First-principles data

compound & symmetry & functional & saturation magnetisation μ_0M_s [T] & spin polarization at the Fermi level [%] \\
\hline
orthorhombic Cu2F2O & Ibam, No. 72 & r2SCAN & 0.42 & -100 \\